Calculated properties

[GGA-PBE] (1 1 0) tetragonal Al2Ru surface in I4/mmm, no. 139, film thickness 8.9 Å: E_vac − E_F = 4.43 eV
[GGA-PBEsol] (1 0 0) monoclinic Mg3O5Zn2 surface in C2/m, no. 12, film thickness 17.3 Å: E_vac − E_F = 5.17 eV
[GGA-PBE] Ti3CN2 in P-3m1, (10-10) surface, 7.9 Å film: E_vac − E_F = 3.90 eV
[r²SCAN] (0 0 1) cubic GeW surface in P2_13, no. 198, film thickness 10.0 Å: E_vac − E_F = 4.42 eV